Simulation summary

BaAuZnSb2 (I-4m2) / r²SCAN+rVV10 / formation energy: -0.6 eV per atom
SrNiSi2O6 (No. 79) / r²SCAN+U / formation energy: -2.7 eV per atom
Ag3NbSe4 (No. 121) / r²SCAN+rVV10 / formation energy: -0.4 eV per atom
ordered KBr0.5Cl0.5 (No. 141) / HSEsol / formation energy: -2.0 eV per atom
Ca2ScIr2 (No. 71) / r2SCAN / formation energy: -0.6 eV per atom
Rb2CdPdCl6 (Fm-3m) / r²SCAN+rVV10 / formation energy: -1.6 eV per atom
Sr3Ir(CN)3 (No. 176) / r2SCAN / formation energy: -0.8 eV per atom
LiB (lithium monoboride) (No. 227) / r2SCAN / formation energy: 0.2 eV per atom
Bi2GaTe2Br5 (No. 2) / r²SCAN+rVV10 / formation energy: -0.7 eV per atom
D022 tantalum trialuminide (No. 139) / r2SCAN / formation energy: -0.4 eV per atom [experiment: formation enthalpy -26.1 kcal/mol, or -0.283 eV/atom (298 K)]
NaTl3Se4 (No. 125) / r2SCAN / formation energy: -0.5 eV per atom
NaFe2O2N (No. 4) / HSE06 / formation energy: -1.2 eV per atom
NaWO3 (No. 204) / r2SCAN / formation energy: -2.3 eV per atom
TiCoAs (No. 62) / r²SCAN+rVV10 / formation energy: -0.8 eV per atom
Ni3Si5B (P3m1) / PBE / formation energy: -0.2 eV per atom
SrCdOsO5 (No. 15) / r2SCAN / formation energy: -1.7 eV per atom
La2GeTe (No. 194) / r2SCAN / formation energy: -1.5 eV per atom
GdNiSn (No. 62) / r2SCAN / formation energy: -0.7 eV per atom
BaCaIrH5 (P4/nmm) / r2SCAN / formation energy: -0.7 eV per atom
orthorhombic yttrium chromite / r²SCAN+U / formation energy: -3.2 eV per atom
OsIrB2 (P-6m2) / r2SCAN / formation energy: -0.2 eV per atom
Li5Fe3Si2O10 (No. 1) / r²SCAN+U / formation energy: -2.3 eV per atom
ScTi3S6 (No. 1) / PBE / formation energy: -1.5 eV per atom
LuAgTeSe (No. 19) / r²SCAN+D4 / formation energy: -1.2 eV per atom